DFT results

[r2SCAN meta-GGA] Cu3SbS4 [#215], substitutional zinc on the copper site (Zn_Cu), 1 in every 12 substituted: average DOS within approximately ±0.4 eV of the Fermi level = 0.270 states/eV per atom
[HSE06 hybrid DFT] ordered Cd0.5Zn0.5Te [#1], substitutional magnesium on the zinc site (Mg_Zn) (site 3 of 4), 1 in every 8 substituted: calculated maximum gap around the Fermi energy = 1.845 eV, calculated HOMO-LUMO gap = 1.845 eV
[HSE06 hybrid DFT] ZnCd6S2Se5 [#160], substitutional indium on the cadmium site (In_Cd) (site 1 of 6), 1 in every 24 substituted: ΔE_sub = 0.98 eV
[r2SCAN meta-GGA] (010)-oriented Ti3Zr2Si4 surface [#14], d_slab = 6.8 Å: γ_surf = 2.47 J m⁻²
[PBEsol+DMFT] GdMnGe2O7 [Cmme], Se substituting for O (next to 2 Ge), 1 in 28: largest screened d-shell local moment in the paramagnetic phase = 3.921 μ_B, maximum equal-time d-shell moment = 3.995 μ_B
[vdW-DF3-opt2] Ba4Sr3Ca2 [C2/m] (remark: doubtful: it includes the strain energy of another functional's geometry): formation energy = 0.03 eV per atom
[DFT-LDA] CdV2Br6 [#12], two-dimensional structure, 2-layer-thick film (remark: not the ground state): calculated VBM–CBM gap = 0.76 eV
[HSE06 hybrid DFT] (001)-oriented Ti5CN4 surface [#139], d_slab = 10.6 Å: WF = 2.54 eV